DFT results

Nb11CuO12 (I4/mmm); r2SCAN; near-Fermi-level density of states (DOS, window half-width ≈ 0.4 eV) 0.382 states/eV per atom
Ti2Ru3Ga (P-3m1); SOGGA; near-Fermi-level density of states (DOS, window half-width ≈ 0.4 eV) 0.588 states/eV per atom
Ti3SiO (Cmcm); HSE06; near-Fermi-level density of states (DOS, window half-width ≈ 0.4 eV) 0.316 states/eV per atom
Rh7Ni2 (P-31m), Co_Ni center, 1 in 6; r2SCAN; near-Fermi-level density of states (DOS, window half-width ≈ 0.4 eV) 1.294 states/eV per atom; spin polarisation of the electronic states near the Fermi level -1.25 %; M_tot per cell 14.88 μB; max. atomic spin moment ms 2.252 μB
Y2BiO2 (I4/mmm), In substituting for Bi, 1 in 5; r2SCAN; near-Fermi-level density of states (DOS, window half-width ≈ 0.4 eV) 0.217 states/eV per atom
LaZn2Ga (Pmma); WC; near-Fermi-level density of states (DOS, window half-width ≈ 0.4 eV) 0.458 states/eV per atom
TlCoF6 (R-3), Ge substituting for Tl, 1 in 4; r²SCAN+rVV10 (remark: doubtful: the run may have ended in a false, metastable or unconverged electronic or spin state); near-Fermi-level density of states (DOS, window half-width ≈ 0.4 eV) 0.217 states/eV per atom; spin polarisation of the electronic states near the Fermi level -99.97 %; max. atomic spin moment ms 3.085 μB
La2Rh3Al (R-3m), neutral Rh-on-La antisite, 24-atom cell; PBEsol; near-Fermi-level density of states (DOS, window half-width ≈ 0.4 eV) 0.521 states/eV per atom
Rh2Co5RuNi4 (Cm); SOGGA; near-Fermi-level density of states (DOS, window half-width ≈ 0.4 eV) 1.295 states/eV per atom; spin polarisation of the electronic states near the Fermi level -28.25 %; max. atomic spin moment ms 1.774 μB
Ba2Ir2BGe2 (C2/m), neutral B vacancy, 28-atom cell; HSE06; near-Fermi-level density of states (DOS, window half-width ≈ 0.4 eV) 0.257 states/eV per atom
Sc7Co2Se2 (Imm2), Bi_Sc center (next to 3 Se), 1 in 21; LDA; near-Fermi-level density of states (DOS, window half-width ≈ 0.4 eV) 0.842 states/eV per atom
ScHf3Al8 (Cm); HISS; near-Fermi-level density of states (DOS, window half-width ≈ 0.4 eV) 0.261 states/eV per atom
ordered Sn0.5Ge0.5 (R3m), neutral Vac_Ge center (site 1 of 7), 42-atom cell; PBEsol; near-Fermi-level density of states (DOS, window half-width ≈ 0.4 eV) 0.226 states/eV per atom
Y2Rh2In (C2/m), La_Y center, 1 in 12; HSE06; near-Fermi-level density of states (DOS, window half-width ≈ 0.4 eV) 0.487 states/eV per atom
CaY2Ag6 (P6/mmm), neutral Y-on-Ag antisite, 27-atom cell; OFR2; near-Fermi-level density of states (DOS, window half-width ≈ 0.4 eV) 0.644 states/eV per atom
Ga2AlNAs2 (P3m1), C_N center (next to 1 Al), 25% C; SCAN; near-Fermi-level density of states (DOS, window half-width ≈ 0.4 eV) 0.157 states/eV per atom